Simulation summary

Within r²SCAN+rVV10, a surface N atom (bonded to 2 H and Si, and to Al of the adsorbate; donating an H bond to N; 0.4 Å below the adsorbate-free surface's top heavy atom) beside the adsorbed product of the step N-H* + AlCl3 → N-AlCl2* + HCl on α-cristobalite SiO2(101) surface with 4.9 NH2 groups per nm² (surface concentration Γ = 0.61 nm⁻²) (remark: one of several forms of this termination; the surface is metastable, as it has a lower form; the product may have lower forms) is found to have a min. N-H bond distance of 1.02 Å, a maximum N–H bond length of 1.04 Å, a nitrogen–silicon bond length of 1.80 Å, a surface–adsorbate N–Al bond length of 1.99 Å and a H···N distance as donor D in D–H···N of 2.15 Å.